First-principles data

Task: estimate the GGA-PBE result for Cd2Zn2Sn3GeO12 (#146).
Answer: mixing enthalpy with respect to R3 CdZnSn2O6 and R3 CdZnGe2O6 9.884 meV atom⁻¹

Task: estimate the GGA-PBE result for the (110) facet of cobalt (#225) (6.1 Å thick film).
Answer: vacuum work function 3.51 eV
In the lab, Co (fcc, Fm-3m) shows a work function of 5 eV.